alpha-yttrium trialuminide, (0001) plane strained biaxially by -3.6%, remaining dimensions unchanged by DFT (LDA) → lowest optical phonon at the zone centre (negative if imaginary) 145.8 cm⁻¹